Calculated properties

At the hybrid DFT (HSE06) level, a (110) slab of Ti$_{4}$IrCu (about 8 Å thick, with Li for the outermost Cu) shows a theoretical bandgap energy of 0.00 eV. At the r²SCAN+rVV10 level, a neutral native Cl interstitial in Tl$_{2}$MnCl$_{2}$Br$_{4}$ (space group I4/mmm) (36-atom cell) shows a maximum atom-resolved spin moment of 3.110 μB. At the DFT (LDA) level, a (100) slab of PbClI (space group P4/nmm) (9.5 Å film) shows an ionisation energy of 6.62 eV. According to PET-OMat-S (machine-learned potential), a neutral missing P atom (5-fold site) in Ca$_{2}$Ir$_{4}$ZnP$_{3}$ (space group P$\bar{4}$m2) (30-atom cell, from the pure elements) has an E$_{f}$ of 2.66 eV. At the hybrid DFT (HSE06) level, a neutral interstitial Fe atom in B1 InAs (32-atom cell) shows a D(E) averaged from about 0.4 eV below to about 0.4 eV above E$_{F}$ of 0.380 states/eV per atom, a spin polarization P close to the Fermi level of 9.59 %, a net spin magnetisation per cell of 4.075 μB and a maximum atom-resolved spin moment of 3.198 μB. According to hybrid DFT (HSE06), a neutral interstitial Cu atom in Ga$_{6}$PAs$_{5}$ (space group C2) (36-atom cell, from the pure elements) (remark: doubtful: it includes the strain energy of another functional's geometry) has an E$_{f}$ of 2.40 eV. At the r²SCAN+rVV10 level, a neutral Al vacancy (site 6 of 9) in PtNiAl3 (space group P3m1) (45-atom cell, from the pure elements) shows an E$_{f}$ of 2.96 eV. According to HSE06+D3(BJ), HfTi$_{2}$Te$_{2}$Se$_{4}$ (space group C2/c) (remark: doubtful: it includes the strain energy of another functional's geometry) has an energy relative to the composition-weighted average of HfTi$_{2}$Se$_{6}$ and HfTi$_{2}$Te$_{6}$ in their P$\bar{3}$1c forms of 13.04 meV per atom.